[LAK on r²SCAN geometries] InGaZnO₄ quenched into the amorphous state at 270 K ps⁻¹, O atom (bonded to 2 In and 2 Ga at 1.86 to 2.26 Å), defect-free, quenched sample 1 (remark: such values missed their lab check; a learned potential made the glass; the sign means little, as η is near 1): oxygen-17 quadrupolar coupling C_Q = -2.29 MHz